{"formula": "InGa3AlP5", "sg": "R3m, rhombohedral", "xc": "rev-vdW-DF2", "average electron effective mass [mₑ]": 0.12}
{"formula": "Al2In", "sg": "C2/m, monoclinic", "xc": "r2SCAN", "computed electronic band gap [eV]": 0.00}
{"formula": "KSrBiBr6", "sg": "P312, trigonal", "xc": "PBEsol", "bulk modulus B0 [GPa]": 11}
{"formula": "Al4SiGe3P4", "sg": "Cm, monoclinic", "case": "biaxially strained by +1% in the (001) plane", "xc": "r2SCAN", "volume [A^3/atom]": 21.5}
{"formula": "Ag2AuCoO4", "sg": "Pm", "case": "on the lattice of Na2AuCoO4", "xc": "PBEsol", "average nearest-neighbor distance [Å]": 1.987, "avg. NN distance at the Ag site (6 neighbors) [Å]": 2.468}
{"formula": "Sr2TiSnO6", "sg": "I4/m, tetragonal", "xc": "r2SCAN", "remark": "without LO-TO splitting", "highest Γ-point phonon frequency [cm-1]": 806}
{"formula": "CsLiCd3O4", "sg": "Cm, monoclinic", "xc": "HSE06", "remark": "without LO-TO splitting", "highest Γ-point phonon frequency [cm-1]": 518}
{"formula": "Hf2SnSSe5", "sg": "P3m1", "xc": "vdW-DF2", "volume [A^3/atom]": 28.2}
{"formula": "Ta3VPt4", "sg": "I4/mmm", "xc": "PET-OMAD-S (machine-learned potential)", "volume [A^3/atom]": 15.3}
{"formula": "TaRuCo", "sg": "P63/mmc", "case": "+3% uniaxial strain along [0001]", "xc": "HSE06", "computed electronic band gap [eV]": 0.00}
{"formula": "KAgC2", "sg": "P4/mmm, tetragonal", "xc": "PBEsol", "lowest zone-center optical phonon frequency (negative if imaginary) [cm-1]": 62.74}
{"formula": "AuIrSe2", "sg": "R-3m", "xc": "TPSS", "computed min. direct gap [eV]": 1.215}
{"formula": "Na3VS2Se2", "sg": "Cmm2", "xc": "PBEsol", "computed min. direct gap [eV]": 1.840}
{"formula": "RhCu2", "sg": "Fd-3m, cubic", "xc": "PBEsol", "density of states within about 0.2 eV of the Fermi energy [states/eV per atom]": 1.086, "spin polarization ratio near the Fermi energy [%]": -48.95, "maximum site-projected spin moment [μ_B]": 0.497}
{"formula": "MoWS6", "sg": "C2/m, monoclinic", "xc": "PBEsol", "speed of sound (shear waves, polycrystal) [km/s]": 3.092, "Debye temperature from elastic wave velocities [K]": 385.5}
{"formula": "Al4PAs2Sb", "sg": "P-4m2, tetragonal", "xc": "PET-OMat-S (machine-learned potential)", "volume [A^3/atom]": 24.4}
{"formula": "D022 NbAl3", "sg": "I4/mmm", "case": "-1.5% uniaxial strain along [100], other dimensions held", "xc": "r2SCAN", "average nearest-neighbor distance [Å]": 2.691, "minimum first-shell distance around Nb [Å]": 2.691, "maximum distance from Nb to its first-shell neighbors [Å]": 2.878}
{"formula": "CuGaAl", "sg": "P4/nmm, tetragonal", "xc": "PBEsol", "volume [A^3/atom]": 15.6}
{"formula": "VNb2C2", "sg": "R-3m, rhombohedral", "xc": "HSE03", "density of states within about 0.2 eV of the Fermi energy [states/eV per atom]": 0.340}
{"formula": "MgLaCuAu", "sg": "R3m, rhombohedral", "xc": "N12", "volume [A^3/atom]": 22.0}
{"formula": "ε-tantalum nitride", "sg": "P-62m, hexagonal", "case": "biaxially strained by -1.6% in the (0001) plane", "xc": "HSE06", "density of states within about 0.2 eV of the Fermi energy [states/eV per atom]": 0.064, "strain energy per atom [meV atom⁻¹]": 13.76, "avg. in-plane stress (+ = tension) [GPa]": -12.42}
{"formula": "Fe7Ga", "sg": "I4/mmm", "xc": "PBEsol", "heat of formation [eV per atom]": -0.05}
{"formula": "Sr2Ca2SbBiO", "sg": "I4mm, tetragonal", "case": "ε_[001] = -2%, uniaxial", "xc": "r2SCAN+D4+SOC", "volume [A^3/atom]": 27.6}
{"formula": "Nb2PtCu", "sg": "I4/mmm, tetragonal", "xc": "r2SCAN", "heat of formation [eV per atom]": -0.31}